YMg<sub>2</sub>Ni (No. 63) by r2SCAN -> ħω_p (intraband, unscreened) 3.50 eV, lowest principal unscreened plasma frequency 2.84 eV, lowest volume plasmon energy E<sub>p</sub> 12.47 eV, localised surface plasmon Q factor (−ε<sub>1</sub>/ε<sub>2</sub>) for 633 nm light 0.25, percentage of solar radiation absorbed by an opaque slab 35 %, T<sub>lum</sub> (film thickness 10 nm) 21 %
La<sub>2</sub>MgRh<sub>3</sub>Si<sub>4</sub> (No. 115) by r2SCAN -> ħω_p (intraband, unscreened) 3.86 eV, lowest principal unscreened plasma frequency 2.34 eV, lowest volume plasmon energy E<sub>p</sub> 15.51 eV, localised surface plasmon Q factor (−ε<sub>1</sub>/ε<sub>2</sub>) for 633 nm light 0.21, percentage of solar radiation absorbed by an opaque slab 42 %, T<sub>lum</sub> (film thickness 10 nm) 37 %
Sr<sub>2</sub>Rh<sub>3</sub>Ge (No. 166) by r2SCAN -> ħω_p (intraband, unscreened) 4.00 eV, lowest principal unscreened plasma frequency 3.74 eV, lowest volume plasmon energy E<sub>p</sub> 11.57 eV, localised surface plasmon Q factor (−ε<sub>1</sub>/ε<sub>2</sub>) for 633 nm light 0.22, percentage of solar radiation absorbed by an opaque slab 41 %, T<sub>lum</sub> (film thickness 10 nm) 26 %
V5AlC2 (Immm) by r2SCAN -> ħω_p (intraband, unscreened) 3.38 eV, lowest principal unscreened plasma frequency 2.57 eV, lowest volume plasmon energy E<sub>p</sub> 21.95 eV, percentage of solar radiation absorbed by an opaque slab 42 %, T<sub>lum</sub> (film thickness 10 nm) 20 %, width of the photon-energy range with hyperbolic dispersion 0.00 eV
Cu3Sn (Cmcm) by r2SCAN -> ħω_p (intraband, unscreened) 6.60 eV, lowest principal unscreened plasma frequency 6.07 eV, lowest volume plasmon energy E<sub>p</sub> 15.04 eV, localised surface plasmon Q factor (−ε<sub>1</sub>/ε<sub>2</sub>) for 633 nm light 0.02, percentage of solar radiation absorbed by an opaque slab 30 %, T<sub>lum</sub> (film thickness 10 nm) 22 %
Li<sub>2</sub>PaCoH<sub>8</sub> (No. 10) by r2SCAN -> ħω_p (intraband, unscreened) 1.58 eV, lowest principal unscreened plasma frequency 1.16 eV, lowest volume plasmon energy E<sub>p</sub> 17.05 eV, percentage of solar radiation absorbed by an opaque slab 76 %, T<sub>lum</sub> (film thickness 10 nm) 86 %, width of the photon-energy range with hyperbolic dispersion 0.00 eV
TiZn<sub>2</sub>Sn (No. 123) by r2SCAN -> ħω_p (intraband, unscreened) 4.81 eV, lowest principal unscreened plasma frequency 4.67 eV, lowest volume plasmon energy E<sub>p</sub> 14.84 eV, percentage of solar radiation absorbed by an opaque slab 48 %, T<sub>lum</sub> (film thickness 10 nm) 23 %, width of the photon-energy range with hyperbolic dispersion 0.00 eV
HfTiMoNi (No. 216) by r2SCAN -> ħω_p (intraband, unscreened) 3.36 eV, lowest volume plasmon energy E<sub>p</sub> 14.67 eV, localised surface plasmon Q factor (−ε<sub>1</sub>/ε<sub>2</sub>) for 633 nm light 0.17, percentage of solar radiation absorbed by an opaque slab 37 %, T<sub>lum</sub> (film thickness 10 nm) 22 %, average interband ε₂ between 800 and 2500 nm 62